Simulation summary

ClO3F (R3m), (01-12) surface; r2SCAN+rVV10; surface energy per unit area 0.08 J/m2